Task: estimate the GFN1-xTB (tight binding) result for wurtzite GaAs in P63mc.
Answer: GH 27.45 GPa, Young's modulus (Voigt–Reuss–Hill average) 70.24 GPa, C11 94.35 GPa, C12 35.74 GPa, C13 25.35 GPa and C33 116.2 GPa
Experiment gives GaAs (F-43m) a Young's modulus of 123 GPa. Experiment gives GaAs (phase not stated) a shear modulus of 46.6 GPa (isotropic average).

Task: estimate the SevenNet-0 (machine-learned potential) result for Zn3SeTe2 in I-4m2.
Answer: GH 16.76 GPa, Young's modulus (Voigt–Reuss–Hill average) 44.86 GPa, C11 72.28 GPa, C12 26.47 GPa, C13 39.40 GPa and C33 62.02 GPa

Task: estimate the MACE-MPA-0 (machine-learned potential) result for Cu2FeMo in Pmmm.
Answer: GH 40.24 GPa, Young's modulus (Voigt–Reuss–Hill average) 112.6 GPa, largest normal-mode wavenumber at the simulation cell's Brillouin-zone center 244.7 cm^-1, Hill-averaged Poisson ratio 0.399, aggregate compressional wave velocity VP 5.163 km/s and transverse wave speed cT in a polycrystalline solid 2.120 km/s

Task: estimate the EAM (force field) result for Ni2PdCo in Pmm2.
Answer: GH 53.24 GPa, Young's modulus (Voigt–Reuss–Hill average) 143.2 GPa, Hill-averaged Poisson ratio 0.345, aggregate compressional wave velocity VP 4.829 km/s, transverse wave speed cT in a polycrystalline solid 2.348 km/s and Debye temperature ΘD from the average sound velocity 341.6 K

Q: What does PET-MAD-S 1.6 (machine-learned potential) give for Sn2GeSb in Cm?
A: The GH is 20.12 GPa, the Young's modulus (Voigt–Reuss–Hill average) is 53.69 GPa, the Hill-averaged Poisson ratio is 0.334, the aggregate compressional wave velocity VP is 3.424 km/s, the transverse wave speed cT in a polycrystalline solid is 1.709 km/s and the Debye temperature ΘD from the average sound velocity is 192.7 K.

Q: What does revPBE+D3(BJ) give for Cd2HgSSe2 in I-4m2?
A: The GH is 12.19 GPa, the Young's modulus (Voigt–Reuss–Hill average) is 34.01 GPa, the C11 is 75.65 GPa, the C12 is 37.06 GPa and the C13 is 49.35 GPa.

Q: What does DFT (PBEsol) give for ordered RbCaCl2.5Br0.5 in Cmmm?
A: The GH is 11.93 GPa, the Young's modulus (Voigt–Reuss–Hill average) is 30.91 GPa, the Hill-averaged Poisson ratio is 0.296, the aggregate compressional wave velocity VP is 3.895 km/s and the transverse wave speed cT in a polycrystalline solid is 2.097 km/s.

Q: What does r2SCAN meta-GGA give for SnSrO3 in Pm-3m (at the lattice parameters of SrTiO3)?
A: The GH is 135.0 GPa, the Young's modulus (Voigt–Reuss–Hill average) is 348.2 GPa, the C11 is 526.1 GPa, the C12 is 150.5 GPa and the C44 is 108.0 GPa.

Q: What does MACE-MPA-0 (machine-learned potential) give for TiTa2C2Si in I4mm?
A: The GH is 79.92 GPa, the Young's modulus (Voigt–Reuss–Hill average) is 210.7 GPa, the C11 is 355.1 GPa, the C12 is 162.8 GPa, the C13 is 105.2 GPa and the C33 is 298.5 GPa.

Task: estimate the PET-OMat-S (machine-learned potential) result for Ni4Pd2Pt3Fe3 in Pmm2.
Answer: GH 82.74 GPa, Young's modulus (Voigt–Reuss–Hill average) 184.6 GPa, Hill-averaged Poisson ratio 0.115, aggregate compressional wave velocity VP 3.880 km/s, transverse wave speed cT in a polycrystalline solid 2.558 km/s and Debye temperature ΘD from the average sound velocity 353.4 K

Q: What does MACE-MPA-0 (machine-learned potential) give for ordered Rb0.5Li0.5Ta0.5Nb0.5O3 in R3m?
A: The GH is 36.77 GPa, the Young's modulus (Voigt–Reuss–Hill average) is 99.30 GPa, the Hill-averaged Poisson ratio is 0.350, the aggregate compressional wave velocity VP is 5.293 km/s, the transverse wave speed cT in a polycrystalline solid is 2.542 km/s and the Debye temperature ΘD from the average sound velocity is 357.5 K.

Q: What does MACE-MPA-0+D3(BJ) (machine-learned potential) give for GaAl4As5 in Imm2?
A: The GH is 35.44 GPa, the Young's modulus (Voigt–Reuss–Hill average) is 93.60 GPa, the Hill-averaged Poisson ratio is 0.321, the Vickers hardness (empirical model) is 5.351 GPa, the aggregate compressional wave velocity VP is 5.778 km/s and the transverse wave speed cT in a polycrystalline solid is 2.968 km/s.